Crystal & Symmetry & Theory & Volume per atom [Å³ per atom] \\
\hline
ScPdZn & Cmcm & r2SCAN & 17.1 \\